Compound, Case, Functional, Remark, Result
"alpha-cristobalite SiO2 (101) surface, single silanol coverage 4.9 /nm²", "reaction O-WF5* + AlEt3 → O-WEtF4* + AlEt2F (ligand swap with a co-reactant; following O-H* + WF6 → O-WF5* + HF; the grafted W is bonded to one O of the surface), cell cross-section 1.63 nm² parallel to the surface", HSE06-D3(BJ)//r²SCAN+rVV10 with a ωB97M-V cluster correction, not checked against measurements, "adsorption energy before reaction (negative if bound) -1.33 eV; reaction energy (from the separated reactants to the separated products) -0.58 eV; reaction energy (from the separated reactants to the adsorbed products, before desorption) -2.23 eV; desorption energy of the gaseous product 1.65 eV"
"mono-Cl-terminated Si(111), one Cl per top-layer Si", "etch step Cl2(g) → Cl (held as an anion, near the surface but with no covalent bond to it) + Cl (on its neighbour Si and the site's own Si), with the surface's Si-Si (the named bond) parted (the first reaction of Cl2 near the Si-Si back bond of (*Si)2SiCl2; once the site has reacted with 1 Cl2), simulation cell with a 1.15 nm² cross-section parallel to the surface", RPBE//r²SCAN+rVV10, not checked against measurements; an adsorbed atom starts beneath the surface; includes the strain of a crowded layer, adsorption energy before reaction (negative if bound) 0.10 eV; reaction energy (from the separated reactants to the product) 0.63 eV
Si0.5Ge0.5(100) 2×1 with a single Cl bonded to each dimer atom, "etch step (*Si)2GeCl2 + HCl(g) → (*Si)GeCl3 + *SiH (HCl breaking the Ge-Si back bond; once the site has reacted with 1 Cl2), initial bond lengths at one Ge site: Ge–Cl 2.14 and 2.24 Å, Ge–Si 2.37 and 2.46 Å, cell area 1.22 nm²", rev-vdW-DF2//r²SCAN+rVV10, not checked against measurements; includes the strain of a crowded layer; one random arrangement of the alloy, adsorption energy before reaction (negative if bound) -0.17 eV; reaction energy (from the separated reactants to the product) -0.68 eV
"In2O3 (bixbyite), (111) surface, no adsorbates", "ligand transfer O* + Hacac → O-H* + acac*, which hands acac to a top In atom (originally bonded to 5 O), simulation cell with a 1.78 nm² cross-section parallel to the surface", RPBE//r²SCAN+rVV10, not checked against measurements, "adsorption energy before reaction (negative if bound) 0.23 eV; reaction energy (from the separated reactants to the product) 0.11 eV; reaction energy (from the separated reactants to the product, in the surface's lowest form found) -0.54 eV"
"4H-SiC(0001), with one H on each top Si atom", "etch step (*C)3SiH + HCl(g) → (*C)3SiCl + H2(g) (HCl replacing H), 0.98 nm² cell", HSE06-D3(BJ)//r²SCAN+rVV10, not checked against measurements; on the hexagonally stacked one of this polytype's two terraces, "adsorption energy before reaction (negative if bound) -0.17 eV; reaction energy (from the separated reactants to the separated products) -0.96 eV; reaction energy (from the separated reactants to the adsorbed products, before desorption) -1.01 eV; desorption energy of the gaseous product 0.05 eV"
β-Si3N4(0001) surface with 6.0 NH2/nm² and 6.0 NH/nm², "reaction N-H* + SiH3(NSi2H6) → N-SiH3* + disilazane (first ligand exchange), cell cross-section 1.50 nm² parallel to the surface", ωB97M-V//r²SCAN+rVV10 with a CCSD(T) cluster correction, not checked against measurements, "adsorption energy before reaction (negative if bound) -0.55 eV; reaction energy (from the separated reactants to the separated products) -0.19 eV; reaction energy (from the separated reactants to the adsorbed products, before desorption) -0.62 eV; desorption energy of the gaseous product 0.43 eV"
bare amorphous HfO2 surface, "etch step CH2F2(g) → CH2F (on 1 Hf and 1 O) + F (on 1 Hf) (CH2F2 breaking its C-F bond), simulation cell with a 1.19 nm² cross-section parallel to the surface", ωB97M-V//r²SCAN+rVV10, not checked against measurements; one patch of a glass that a learned potential made, adsorption energy before reaction (negative if bound) -0.98 eV; reaction energy (from the separated reactants to the product) -3.10 eV
clean InP(001) with the (2×4) mixed-dimer reconstruction, "reaction Si2H6(g) → SiH3* + SiH3* (dissociative adsorption; SiH3 goes to the P atom and SiH3 to the In atom) at the two atoms of one dimer (bare In and bare P), cell cross-section 2.77 nm² parallel to the surface", RPBE//r²SCAN+rVV10, not checked against measurements, adsorption energy before reaction (negative if bound) 0.15 eV; reaction energy (from the separated reactants to the product) 0.48 eV
"OH/H-terminated Ge(100)-(2×1), one of each per dimer, with all OH groups on the same side of the dimer row", "reaction O-H* + SiMe3(NMe2) → O-SiMe3* + HNMe2 (first ligand exchange), cell cross-section 1.28 nm² parallel to the surface", RPBE//r²SCAN+rVV10, not checked against measurements, "adsorption energy before reaction (negative if bound) 0.14 eV; reaction energy (from the separated reactants to the separated products) -0.43 eV; reaction energy (from the separated reactants to the adsorbed products, before desorption) -0.24 eV; desorption energy of the gaseous product -0.20 eV"
α-AlF3(01-12) with an added AlF3 monomer, "ligand transfer F* + SiCl(CH3)3 → Cl* + SiF(CH3)3, which hands Cl to the added Al atom (originally bonded to 5 F), simulation cell with a 1.92 nm² cross-section parallel to the surface", ωB97M-V//r²SCAN+rVV10, not checked against measurements, "adsorption energy before reaction (negative if bound) -1.13 eV; reaction energy (from the separated reactants to the separated products) -0.09 eV; reaction energy (from the separated reactants to the adsorbed products, before desorption) -0.74 eV; desorption energy of the gaseous product 0.65 eV"
hydroxylated α-Al2O3(0001) surface (15.3 bridging OH nm⁻²), "reaction O-H* + SiH2(NHtBu)2 → O-SiH2(NHtBu)* + tBuNH2 (first ligand exchange), cell cross-section 1.37 nm² parallel to the surface", ωB97M-V//r²SCAN+rVV10, not checked against measurements, "adsorption energy before reaction (negative if bound) -1.16 eV; reaction energy (from the separated reactants to the separated products) -0.74 eV; reaction energy (from the separated reactants to the separated products, at the best site found) -1.08 eV; reaction energy (from the separated reactants to the adsorbed products, before desorption) -1.40 eV; desorption energy of the gaseous product 0.66 eV"
clean GaAs(001)-β2(2×4), "reaction Al(CH3)3(g) → Al(CH3)2* + CH3* (dissociative adsorption; Al(CH3)2 goes to the As atom and CH3 to the Ga atom) at a threefold atom at the trench's edge and the dimer atom that it bears (bare Ga and bare As), 2.55 nm² cell", rev-vdW-DF2//r²SCAN+rVV10, not checked against measurements, adsorption energy before reaction (negative if bound) -0.87 eV; reaction energy (from the separated reactants to the product) -0.94 eV